Calculated properties

PBEsol ΔSCF on r2SCAN+rVV10 geometries run on clean Si0.5Ge0.5(100)-p(2×2) with buckled dimers, Cl atom (bonded to Al, and to Si of the surface) of intact adsorbed AlMe2Cl, θ = 0.82 nm⁻² (remark: its lab check passed, but had no case like this; one random arrangement of the alloy; at best metastable, as a reacted form is lower) finished: Cl 2p3/2 binding energy (referenced to the vacuum level of the adsorbate-free surface, calibrated to one measured line) = 204.38 eV
r2SCAN ΔSCF on r2SCAN+rVV10 geometries run on dimerized Si(100) (2×1) with a monolayer of H, one on each dimer atom, Cl atom (in Cl2OV; bonded to V; one of 2 alike) of the adsorbed product of the step Si-H* + VOCl3 → Si-VOCl2* + HCl, θ = 0.85 nm⁻² (remark: its lab check passed, but had no case like this; the product may have lower forms; less sure, as electrons probably drifted into a level that the hole pulls down) finished: Cl 2p3/2 binding energy (referenced to the vacuum level of the adsorbate-free surface, calibrated to one measured line) = 203.66 eV
HSE06 ΔSCF on r2SCAN+rVV10 geometries run on fluorinated monoclinic HfO2(001), with 7.6 bridging F per nm², Cl atom (bonded to Zr; one of 2 alike) of intact adsorbed ZrCl4, coverage 0.95 per nm² (remark: its lab check passed, but had no case like this; one of several forms of this termination; the surface is metastable, as it has a lower form) finished: Cl 2p3/2 binding energy (referenced to the vacuum level of the adsorbate-free surface, calibrated to one measured line) = 204.29 eV
RPBE ΔSCF on r2SCAN+rVV10 geometries run on uncovered (111) face of iridium, Cl atom (in Cl2MoO; bonded to Mo, and to Ir of the surface) of the adsorbed product of the step MoO2Cl2 → MoOCl2* + O*, θ = 0.98 nm⁻² (remark: its lab check passed, but had no case like this; the product may have lower forms) finished: EB(Cl 2p3/2) (EF = 0, calibrated to one experimental line) = 198.68 eV